1. ordered In0.25Al0.75P in P-43m, Pd on the Al site, an ordered alloy: HSE06 hybrid DFT (remark: less sure for a partly filled d or f shell; the host's gap may be too narrow) (+/0) CTL above the VBM 0.53 eV, (+/0) CTL below the CBM 1.88 eV, (0/-) CTL above the VBM 1.03 eV, (0/-) CTL below the CBM 1.37 eV, (-/2-) CTL above the VBM 1.83 eV, (-/2-) CTL below the CBM 0.57 eV
2. ordered GeSe0.25S0.75 in P-1, Sb on the Ge site, an ordered alloy, on the 2i site with 3 S neighbours at a mean 2.44 Å: HSE06 hybrid DFT (remark: this method missed its lab check) (+/-) CTL above the VBM 1.21 eV, (+/-) CTL below the CBM 0.42 eV
3. rhombohedral LaAlO3 in R-3c, Ta on La's site: r2SCAN with HSE06 band edges (remark: spin-orbit coupling matters here, and is left out; less sure for a partly filled d or f shell; r2SCAN misplaces the host's 4f levels; the host's gap may be too narrow) (2+/+) CTL above the VBM 3.44 eV, (2+/+) CTL below the CBM 1.88 eV, (+/0) CTL above the VBM 4.10 eV, (+/0) CTL below the CBM 1.22 eV, (0/-) CTL above the VBM 5.09 eV, (0/-) CTL below the CBM 0.22 eV
4. Si2CN4 in Aea2, Ru interstitial defect: G0W0 from r2SCAN + r2SCAN relaxation energies (remark: a lower state may be missing; less sure for a partly filled d or f shell; an unsure finite-size correction; the host's gap may be too narrow; not converged with the cell's size; not checked against measurements) (2+/+) CTL above the VBM 2.11 eV
5. ordered Hf0.5Zr0.5O2 in Pc, Al on the Hf site, net spin 2 μB at charge +1 and 1 μB at charge 0: HISS (remark: the same atoms are lower as another defect; the host itself traps this carrier about as well; this method missed its lab check) (+/0) CTL above the VBM 1.02 eV, (+/0) CTL below the CBM 5.47 eV
6. α-quartz SiO2, Li interstitial defect adjacent to Zr on the Si site, net spin 0 μB at charge +1 and 1 μB at charge 0: DD-r2SCAN (+/0) CTL above the VBM 7.70 eV, (+/0) CTL below the CBM 2.88 eV
7. sapphire (Al2O3), Hf on the Al site adjacent to Ga on the Al site, in its lowest form at each charge: HSE06 hybrid DFT (remark: not checked against measurements) (+/-) CTL above the VBM 6.22 eV, pressure coefficient of ε(+1/-1) − EV 27 meV/GPa, rate of change with pressure of EC − ET for the (+1/-1) level 25 meV/GPa
8. C-type Y2O3, Ge on the Y site adjacent to F on the O site, in its lowest form at each charge: DD-r2SCAN (remark: its two charges lie on unlike sites or axes; not checked against measurements) (2+/0) CTL above the VBM 4.16 eV, pressure coefficient of ε(+2/0) − EV 45 meV/GPa, rate of change with pressure of EC − ET for the (+2/0) level -16 meV/GPa